Computed values

According to EAM (force field), CoPt3Ni4 in P4/mmm has a bulk modulus of 194 GPa.

According to HSE06 hybrid DFT, La2Rh3Pt in R-3m has a bulk modulus of 151 GPa.

According to PET-OMAD-S (machine-learned potential), CaZnSn in P4/nmm has a bulk modulus of 47 GPa.

At the HSE06+D3(BJ) level, ordered AuSeBr0.25Cl0.75 in P1 shows a bulk modulus of 25 GPa.

According to PET-MAD-S 1.6+D3(BJ) (machine-learned potential), BiAs3S6 in P21/m has a bulk modulus of 24 GPa.

At the MACE-MPA-0 (machine-learned potential) level, NbRuIr in P63/mmc shows a bulk modulus of 313 GPa.

At the MACE-MPA-0 (machine-learned potential) level, Ru5Pt3 in Amm2 shows a bulk modulus of 308 GPa.

At the GGA-PBEsol level, PdCuNiSn2 in P3m1 shows a bulk modulus of 126 GPa.

According to GGA-PBEsol, ordered Mg0.5Hg0.25Zn0.25Se in R3m has a bulk modulus of 51 GPa.

According to GGA-PBEsol, Sr2CaF6 in Immm has a bulk modulus of 77 GPa.

At the GGA-PBEsol level, SrVF6 in R-3m shows a bulk modulus of 64 GPa.

According to PET-MAD-S 1.6 (machine-learned potential), In3PSb2 in I-4m2 has a bulk modulus of 49 GPa.